{"formula": "O at an interstitial site in amorphous InGaZnO4 formed by cooling at 3 K/ps", "case": "at a site where it rests at charge 0 as a peroxide ion, with O bonded to Ga at 1.93 Å, Ga at 1.94 Å, and O bonded to In at 2.25 Å, Zn at 2.38 Å, Fermi level at the conduction band minimum, against ½O2", "xc": "HSE06 (relaxed in HSE06)", "remark": "a learned potential made the glass; not checked against measurements, and a related check on crystals missed; one site in one model", "formation energy of the defect in the 0 charge state [eV]": 1.00, "formation energy of the defect in the -1 charge state [eV]": 0.45, "formation energy of the defect in the -2 charge state [eV]": -0.65}
{"formula": "SiH3SiH2 adsorbed on the O-precovered (7.3 nm⁻²), Si-terminated (112) surface of tetragonal MoSi2", "case": "slab area 1.24 × 10⁻¹⁴ cm² per cell", "xc": "rev-vdW-DF2", "remark": "this method missed its lab check on clean surfaces; the surface itself rearranges; the layer rearranges into a lower form than its reference; the layer has a lower arrangement that the search missed; may include a further rebuilding of the surface", "energy of formation from SiH4(g) and H2(g) [eV]": -0.73, "coverage-induced change in adsorption energy from the clean surface (positive if weaker) [eV]": 0.19}
{"formula": "Al(C2H5)Cl adsorbed on θ-CuAl2(001) with Al termination", "xc": "RPBE//rev-vdW-DF2", "remark": "the same calculation in rev-vdW-DF2 missed its lab check", "E_form using solid Al and CH4, HCl and H2 gases as references [eV]": 0.01}
{"formula": "CH2C(O)O adsorbed on the Ir(111) surface", "xc": "r2SCAN+rVV10//rev-vdW-DF2", "remark": "the same calculation in rev-vdW-DF2 missed its lab check", "reaction energy to form it from the gases CH4, H2O and H2 [eV]": 2.30}